DFT results

Formula & Symmetry & Case & Method & Remark & Result \\
\hline
La2Rh3CuGa4 & P-4m2 & gallium-site tin (site 2 of 3), 1 in 16 & SOGGA & - & substitution energy E_sub 0.11 eV \\
ScZrIr2 & P4/mmm & - & hybrid DFT (HSE06) & - & calculated bandgap energy 0.00 eV \\
In2V2O7(110) slab & C2/m & 5.1 Å film & PET-OMat-S (machine-learned potential) & - & surface energy per unit area 0.84 J/m2 \\
Ba3ZrRu2O9 & P63/mmc & S substituting for O (next to 2 Ru), 1 in 18 & DFT (r2SCAN) & - & unit cell dimension a 5.850 angstrom; unit-cell edge length c 14.44 angstrom; average bond length at the dopant site (2 nearest neighbors) 2.281 angstrom; ΔV/V (per-atom volumes) 2.894 % \\
NbWRuCo5 & Pmm2 & neutral antisite tungsten on the niobium sublattice, 32-atom cell & DFT (r2SCAN) & - & near-Fermi-level density of states (DOS, window half-width ≈ 0.4 eV) 0.783 states/eV per atom \\
TaIrSi & Pnma & - & PET-MAD-S 1.6 (machine-learned potential) & - & E_f -0.88 eV/atom \\
Sc3CuAg2Se6 & P-31m & - & DFT (LDA) & doubtful: it includes the strain energy of another functional's geometry & alloy formation enthalpy from the P-3m1 parent compounds ScCuSe2 and ScAgSe2 17.33 meV per atom \\
Ti3Mo4RuN8 & Cm & - & AM05 & - & near-Fermi-level density of states (DOS, window half-width ≈ 0.4 eV) 0.367 states/eV per atom \\
W2RuCuAl4 & Pmm2 & neutral Al vacancy (next to 6 Al, 2 Ru and 4 W), 32-atom cell, from the pure elements & DFT (r2SCAN) & - & E_f 2.55 eV \\
Ti2IrRh(001) slab & Cmcm & 8.5 Å film & BEEF-vdW & - & workfunction 4.59 eV \\
Ba2Ag2Se3 & P-1 & silver-site nickel (site 2 of 2), 1 in 8 & DFT (r2SCAN) & - & total magnetization of the cell 1 Bohr magnetons; largest local magnetic moment (spin contribution) 0.946 Bohr magnetons \\
Mg3BN3 & P63/mmc & - & DFT (LDA) & - & calculated largest energy gap near the Fermi level 1.291 eV; calculated energy gap between occupied and unoccupied states 1.291 eV \\
NaCdSb & P4/nmm & cadmium-site aluminum, 1 in 8 & r2SCAN+SOC & - & calculated energy gap between occupied and unoccupied states 0.000 eV \\
Zn7SSe6 & Imm2 & neutral zinc monovacancy (site 4 of 4), 28-atom cell & DFT (LDA) & doubtful & total magnetization of the cell 0.203 Bohr magnetons; largest local magnetic moment (spin contribution) 0.092 Bohr magnetons \\
Ba2Ca2P2O & I4/mmm & - & hybrid DFT (HSE06) & - & volume 25.7 Å³ per atom \\
ordered Ga0.25Al0.75As & R3m & neutral antisite gallium on the aluminum sublattice (site 1 of 3), under -2% of biaxial strain in the (0001) plane ({111} on the underlying cubic axes), 32-atom cell, from the pure elements & DFT (LDA) & doubtful: it includes the strain energy of another functional's geometry & E_f 0.32 eV \\